- silver-doped SnSe with a dopant concentration of 10^19.55 cm⁻³, grown at 550 °C and anion share 1: VASP (PBEsol) log10 of the hole concentration in cm⁻³ 20.24, log10 of the compensating charge concentration in cm⁻³ 15.86, log10 dopant solubility [cm^-3] 19.93, chemical-potential supersaturation -0.0714 eV
- phosphorus-doped ZnTe with a dopant concentration of 10^17.75 cm⁻³, grown at 1000 °C and anion share 0.2: our DFT code (r²SCAN) log10 of the hole concentration in cm⁻³ 18.14, log10 of the compensating charge concentration in cm⁻³ 12.96, log10 dopant solubility [cm^-3] 20.45, chemical-potential supersaturation -1.28 eV
- CuGaS₂:Zn,Ag with 47% CuGaSe₂ ([Zn] = 10^20.7 cm⁻³, [Ag] = 10^20.7 cm⁻³, T_growth = 950 °C, anion share 1, Cu share 1): HSE (33% exact exchange) defect energies with mass action log10 of the hole concentration in cm⁻³ 19.83, log10 dopant solubility [cm^-3] 20.78, chemical-potential supersaturation -0.00682 eV
- SnS, doped with 10^18 cm⁻³ Na, grown at 685 °C with anion share 1 and 10^−2.5 bar of hydrogen, annealed at 275 °C: HSE (33% exact exchange) defect energies in mass action (remark: hydrogen from H2 or its compound with the anion, whichever gives it the lower chemical potential) log10 of the hole concentration in cm⁻³ 19.72, log10 of the compensating charge concentration in cm⁻³ 15.34, chemical-potential supersaturation -0.535 eV
- Si with 5% Ge, doped with 10^16.1 cm⁻³ In, grown at 700 °C: VASP (PBEsol) log10 of the hole concentration in cm⁻³ 16.41, acceptor ionisation energy 0.0710 eV, chemical-potential supersaturation 0.124 eV
- Ge, doped with 10^20.29 cm⁻³ Ga, grown at 850 °C with 10^−1.5 bar of hydrogen, annealed at 650 °C: HSE (25% exact exchange in Si, 33% in Ge) defect energies with mass action log10 of the hole concentration in cm⁻³ 20.29, log10 dopant solubility [cm^-3] 20.68
- zinc-doped GaAs with a dopant concentration of 10^17 cm⁻³, grown at 875 °C and anion share 0.5: VASP (PBEsol with hybrid band edges) log10 of the hole concentration in cm⁻³ 16.98, log10 of the compensating charge concentration in cm⁻³ 14.54, log10 dopant solubility [cm^-3] 20.06, chemical-potential supersaturation -1.36 eV
- GaSb, doped with 10^19.33 cm⁻³ Be, grown at 550 °C with anion share 1: VASP (PBEsol with hybrid band edges) log10 of the hole concentration in cm⁻³ 19.33, log10 of the compensating charge concentration in cm⁻³ 15.66, chemical-potential supersaturation -0.238 eV
- 3C-SiC, doped with 10^17 cm⁻³ Al, grown at 1600 °C with anion share 1: HSE06 defect energies in mass action log10 of the hole concentration in cm⁻³ 16.96, log10 of the compensating charge concentration in cm⁻³ 12.74, log10 dopant solubility [cm^-3] 19.51, chemical-potential supersaturation -1.25 eV
- 1700 °C-grown diamond (C) B-doped to 10^19.6 cm⁻³: HSE (25% exact exchange, 33% in cubic BN) defect energies in mass action log10 of the hole concentration in cm⁻³ 18.03, log10 dopant solubility [cm^-3] 19.82, chemical-potential supersaturation -0.161 eV
- germanium-doped GaAs with a dopant concentration of 10^18 cm⁻³, annealed at 350 °C after growth at 900 °C, an anion share of 0 and a hydrogen partial pressure of 10^−3.5 bar: our DFT code (r²SCAN) log10 of the hole concentration in cm⁻³ 18.00, log10 of the compensating charge concentration in cm⁻³ 12.59, log10 dopant solubility [cm^-3] 20.35, chemical-potential supersaturation -1.02 eV
- GaSb–AlSb alloy (40% AlSb) doped with Mg to 10^18.6 cm⁻³, grown at 450 °C, anion share 0.5 and a hydrogen partial pressure of 10^−3 bar, with a post-growth anneal at 350 °C: VASP (PBEsol with hybrid band edges) log10 of the hole concentration in cm⁻³ 18.60, acceptor ionisation energy 0.0178 eV, log10 of the compensating charge concentration in cm⁻³ 16.08, chemical-potential supersaturation 0.0752 eV
- silicon (dopant: gallium, concentration: 10^19.45 atoms/cm³, growth temperature: 900 °C): VASP (PBEsol with hybrid band edges) log10 of the hole concentration in cm⁻³ 19.45, acceptor ionisation energy 0.0431 eV, chemical-potential supersaturation -0.0105 eV
- solid solution of 39% Ge in Si grown at 900 °C and containing 10^19.33 Ga dopant atoms per cm³: VASP (PBEsol) log10 of the hole concentration in cm⁻³ 19.33, log10 dopant solubility [cm^-3] 20.56, chemical-potential supersaturation -0.432 eV
- cadmium-doped GaSb with a dopant concentration of 10^19.81 cm⁻³, grown at 700 °C and anion share 0.75: VASP (PBEsol with hybrid band edges) log10 of the hole concentration in cm⁻³ 19.81, acceptor ionisation energy 0.0118 eV, chemical-potential supersaturation -0.0672 eV
- beryllium-doped BP with a dopant concentration of 10^18 cm⁻³, annealed at 575 °C after growth at 1100 °C, an anion share of 0.35 and a hydrogen partial pressure of 10^−3 bar: our DFT code (r²SCAN) log10 of the hole concentration in cm⁻³ 17.82, acceptor ionisation energy 0.0727 eV, chemical-potential supersaturation -0.548 eV